DFT results

Q: What does r2SCAN give for Mn1 N2 Ti1 (P2/c, no. 13)?
A: The shear modulus is 99 GPa and the Young's modulus is 253 GPa.

Task: estimate the r2SCAN+U result for O7 Ti4 (P1, no. 1).
Answer: shear modulus 83 GPa and Young's modulus 218 GPa

Q: What does r2SCAN+rVV10 give for Cd1 Ce1 H7 Sc1 (C2/m, no. 12)?
A: The density is 5.16 g/cm³, the energy above competing phases is 79 meV/atom, the cohesive energy is 3.06 eV/atom and the states at Fermi level is 0.32 per eV per atom.

Q: What does r2SCAN give for MgSiO3 (P21/c)?
A: The net moment is 0.00 μB per atom.

Q: What does r2SCAN give for As1 I1 Sr2 (R-3m, no. 166)?
A: The net moment is 0.00 μB per atom.

Q: What does the learned potential PET-MAD, at its own relaxed structure and not DFT's give for GaO (Pbca)?
A: The volume in a learned potential, at its own relaxed structure is 14.33 Å³ per atom, the formation energy in a learned potential, at its own relaxed structures is -1.745 eV per atom and the energy above rivals in a learned potential, at its own relaxed structures is -2 meV per atom.

Task: estimate the r2SCAN result for N5 Nb2 Sc1 Zn1 (Cm, no. 8).
Answer: energy of formation -1.06 eV per atom

Task: estimate the HSE06 result for CoScO3 perovskite.
Answer: calculated least direct gap 3.42 eV

Q: What does G0W0 with the Bethe-Salpeter equation (from r2SCAN) give for B6 F40 Mg3 Si4 (P-3, no. 147)?
A: The calculated optical gap by G0W0 and the Bethe-Salpeter equation is 11.36 eV, the energy of the lowest direct exciton by G0W0 and the Bethe-Salpeter equation is 11.39 eV and the calculated binding energy of the exciton that the optical gap counts is 2.58 eV.

Q: What does r2SCAN+U+rVV10 give for F2 Ni14 O13 (P-3m1, no. 164)?
A: The energy of formation is -1.33 eV per atom.

Task: estimate the HSE06 result for Sr1 Te4 Y2 (Cmcm, no. 63).
Answer: calculated least direct gap 1.57 eV and calculated band gap with spin-orbit coupling 0.83 eV

Task: estimate the r2SCAN result for O1 Sr1 Ti1 (Amm2, no. 38).
Answer: density 4.54 g/cm³, energy above competing phases 205 meV/atom, cohesive energy 4.90 eV/atom and states at Fermi level 0.28 per eV per atom